Relaxed structures from a DFT study of CHCHCHCHCHCH adsorbed on Ir(100)

They can include metastable forms and reference structures, such as a clean host or a free molecule. Learned potentials proposed many of the starting structures, and made any amorphous part.

A slab (C6H6Ir80), relaxed in rev-vdW-DF2 with the first 48 atoms held:
92
Lattice="10.9144 0 0 0 10.9144 0 0 0 25" pbc="T T F"
Ir 0 0 6
Ir 2.729 0 6
Ir 5.457 0 6
Ir 8.186 0 6
Ir 0 2.729 6
Ir 2.729 2.729 6
Ir 5.457 2.729 6
Ir 8.186 2.729 6
Ir 0 5.457 6
Ir 2.729 5.457 6
Ir 5.457 5.457 6
Ir 8.186 5.457 6
Ir 0 8.186 6
Ir 2.729 8.186 6
Ir 5.457 8.186 6
Ir 8.186 8.186 6
Ir 1.364 1.364 7.929
Ir 4.093 1.364 7.929
Ir 6.822 1.364 7.929
Ir 9.55 1.364 7.929
Ir 1.364 4.093 7.929
Ir 4.093 4.093 7.929
Ir 6.822 4.093 7.929
Ir 9.55 4.093 7.929
Ir 1.364 6.822 7.929
Ir 4.093 6.822 7.929
Ir 6.822 6.822 7.929
Ir 9.55 6.822 7.929
Ir 1.364 9.55 7.929
Ir 4.093 9.55 7.929
Ir 6.822 9.55 7.929
Ir 9.55 9.55 7.929
Ir 0 0 9.859
Ir 2.729 0 9.859
Ir 5.457 0 9.859
Ir 8.186 0 9.859
Ir 0 2.729 9.859
Ir 2.729 2.729 9.859
Ir 5.457 2.729 9.859
Ir 8.186 2.729 9.859
Ir 0 5.457 9.859
Ir 2.729 5.457 9.859
Ir 5.457 5.457 9.859
Ir 8.186 5.457 9.859
Ir 0 8.186 9.859
Ir 2.729 8.186 9.859
Ir 5.457 8.186 9.859
Ir 8.186 8.186 9.859
Ir 1.366 1.363 11.818
Ir 4.094 1.367 11.817
Ir 6.819 1.365 11.829
Ir 9.546 1.378 11.823
Ir 1.368 4.087 11.81
Ir 4.094 4.093 11.827
Ir 6.817 4.086 11.821
Ir 9.555 4.094 11.816
Ir 1.361 6.827 11.81
Ir 4.088 6.821 11.816
Ir 6.826 6.828 11.821
Ir 9.549 6.821 11.828
Ir 4.098 9.536 11.823
Ir 6.825 9.549 11.83
Ir 9.55 9.547 11.817
Ir 1.363 9.551 11.818
Ir 0 0 13.639
Ir 2.729 -0.001 13.639
Ir 5.441 0.007 13.627
Ir 0.016 2.73 13.639
Ir 2.737 2.727 13.64
Ir 0.022 5.457 13.638
Ir 2.707 5.457 13.638
Ir 2.712 8.184 13.639
Ir 10.906 8.187 13.64
Ir 8.202 10.907 13.627
Ir 5.436 2.729 13.726
Ir 8.245 2.703 13.75
Ir 8.195 5.448 13.651
Ir 5.447 5.466 13.651
Ir 8.207 8.184 13.726
Ir 5.398 8.211 13.751
C 6.735 2.7 15.299
C 6.91 8.207 15.3
C 7.515 5.169 15.642
C 6.132 5.737 15.641
C 7.655 3.704 15.743
C 5.99 7.202 15.743
H 6.709 1.788 15.909
H 6.935 9.118 15.911
H 5.409 5.192 16.267
H 8.238 5.713 16.269
H 8.406 3.375 16.473
H 5.239 7.53 16.473

A slab (C6H6Ir80), relaxed in rev-vdW-DF2 with the first 48 atoms held:
92
Lattice="10.9144 0 0 0 10.9144 0 0 0 25" pbc="T T F"
Ir 0 0 6
Ir 2.729 0 6
Ir 5.457 0 6
Ir 8.186 0 6
Ir 0 2.729 6
Ir 2.729 2.729 6
Ir 5.457 2.729 6
Ir 8.186 2.729 6
Ir 0 5.457 6
Ir 2.729 5.457 6
Ir 5.457 5.457 6
Ir 8.186 5.457 6
Ir 0 8.186 6
Ir 2.729 8.186 6
Ir 5.457 8.186 6
Ir 8.186 8.186 6
Ir 1.364 1.364 7.929
Ir 4.093 1.364 7.929
Ir 6.822 1.364 7.929
Ir 9.55 1.364 7.929
Ir 1.364 4.093 7.929
Ir 4.093 4.093 7.929
Ir 6.822 4.093 7.929
Ir 9.55 4.093 7.929
Ir 1.364 6.822 7.929
Ir 4.093 6.822 7.929
Ir 6.822 6.822 7.929
Ir 9.55 6.822 7.929
Ir 1.364 9.55 7.929
Ir 4.093 9.55 7.929
Ir 6.822 9.55 7.929
Ir 9.55 9.55 7.929
Ir 0 0 9.859
Ir 2.729 0 9.859
Ir 5.457 0 9.859
Ir 8.186 0 9.859
Ir 0 2.729 9.859
Ir 2.729 2.729 9.859
Ir 5.457 2.729 9.859
Ir 8.186 2.729 9.859
Ir 0 5.457 9.859
Ir 2.729 5.457 9.859
Ir 5.457 5.457 9.859
Ir 8.186 5.457 9.859
Ir 0 8.186 9.859
Ir 2.729 8.186 9.859
Ir 5.457 8.186 9.859
Ir 8.186 8.186 9.859
Ir 6.81 1.34 11.826
Ir 1.351 1.367 11.796
Ir 4.09 1.364 11.823
Ir 9.542 1.362 11.814
Ir 1.365 4.109 11.81
Ir 4.091 4.097 11.831
Ir 6.818 4.097 11.817
Ir 9.554 4.09 11.811
Ir 1.381 6.834 11.824
Ir 4.097 6.821 11.829
Ir 6.823 6.815 11.816
Ir 9.562 6.815 11.805
Ir 1.373 9.55 11.817
Ir 6.816 9.536 11.825
Ir 4.092 9.555 11.835
Ir 9.554 9.556 11.806
Ir 10.913 0.007 13.632
Ir 2.698 2.732 13.605
Ir 5.472 2.718 13.626
Ir 8.19 2.725 13.637
Ir 10.911 2.731 13.632
Ir 8.215 5.449 13.634
Ir 0.009 5.455 13.637
Ir 8.226 8.18 13.628
Ir 10.899 8.191 13.632
Ir 8.193 10.908 13.641
Ir 2.671 0.038 13.707
Ir 2.7 5.468 13.729
Ir 2.654 8.192 13.684
Ir 5.543 8.167 13.701
Ir 5.491 0.03 13.775
Ir 5.543 5.398 13.762
C 3.926 0.138 15.288
C 3.969 5.286 15.295
C 4.324 8.543 15.435
H 3.213 8.295 15.59
C 4.716 9.943 15.695
H 3.846 4.333 15.828
C 5.045 6.071 15.82
C 5.289 7.509 15.753
H 3.949 1.037 15.914
H 6.165 7.836 16.325
H 5.455 10.08 16.496
H 5.666 5.564 16.569

A slab (C6H6Ir80), relaxed in rev-vdW-DF2 with the first 48 atoms held:
92
Lattice="10.9144 0 0 0 10.9144 0 0 0 25" pbc="T T F"
Ir 0 0 6
Ir 2.729 0 6
Ir 5.457 0 6
Ir 8.186 0 6
Ir 0 2.729 6
Ir 2.729 2.729 6
Ir 5.457 2.729 6
Ir 8.186 2.729 6
Ir 0 5.457 6
Ir 2.729 5.457 6
Ir 5.457 5.457 6
Ir 8.186 5.457 6
Ir 0 8.186 6
Ir 2.729 8.186 6
Ir 5.457 8.186 6
Ir 8.186 8.186 6
Ir 1.364 1.364 7.929
Ir 4.093 1.364 7.929
Ir 6.822 1.364 7.929
Ir 9.55 1.364 7.929
Ir 1.364 4.093 7.929
Ir 4.093 4.093 7.929
Ir 6.822 4.093 7.929
Ir 9.55 4.093 7.929
Ir 1.364 6.822 7.929
Ir 4.093 6.822 7.929
Ir 6.822 6.822 7.929
Ir 9.55 6.822 7.929
Ir 1.364 9.55 7.929
Ir 4.093 9.55 7.929
Ir 6.822 9.55 7.929
Ir 9.55 9.55 7.929
Ir 0 0 9.859
Ir 2.729 0 9.859
Ir 5.457 0 9.859
Ir 8.186 0 9.859
Ir 0 2.729 9.859
Ir 2.729 2.729 9.859
Ir 5.457 2.729 9.859
Ir 8.186 2.729 9.859
Ir 0 5.457 9.859
Ir 2.729 5.457 9.859
Ir 5.457 5.457 9.859
Ir 8.186 5.457 9.859
Ir 0 8.186 9.859
Ir 2.729 8.186 9.859
Ir 5.457 8.186 9.859
Ir 8.186 8.186 9.859
Ir 1.357 1.37 11.803
Ir 4.096 1.359 11.803
Ir 6.836 1.359 11.808
Ir 9.549 1.362 11.82
Ir 1.372 4.106 11.84
Ir 4.079 4.08 11.803
Ir 6.837 4.091 11.81
Ir 9.562 4.09 11.817
Ir 1.365 6.809 11.832
Ir 4.084 6.836 11.82
Ir 6.814 6.828 11.812
Ir 9.544 6.825 11.826
Ir 1.374 9.541 11.819
Ir 6.81 9.533 11.834
Ir 4.099 9.551 11.829
Ir 9.555 9.552 11.818
Ir 0.002 -0.001 13.637
Ir 2.721 0.039 13.623
Ir 5.466 0.02 13.635
Ir 0.003 2.727 13.639
Ir 2.735 2.715 13.638
Ir 5.464 2.703 13.619
Ir 8.189 2.736 13.638
Ir 5.455 5.41 13.586
Ir -0.001 8.19 13.637
Ir 8.188 10.906 13.639
Ir 2.752 5.455 13.719
Ir 8.169 5.48 13.717
Ir 10.901 5.454 13.651
Ir 2.674 8.237 13.713
Ir 8.175 8.175 13.703
Ir 5.495 8.203 13.903
C 7.688 6.825 15.238
C 3.99 8.411 15.3
C 5.379 5.803 15.621
C 6.252 7.035 15.603
C 3.898 5.908 15.691
C 3.296 7.234 15.739
H 3.939 9.32 15.911
H 8.416 6.887 16.063
H 5.794 4.941 16.162
H 3.405 5.133 16.287
H 2.431 7.345 16.403
H 6.127 7.693 16.483
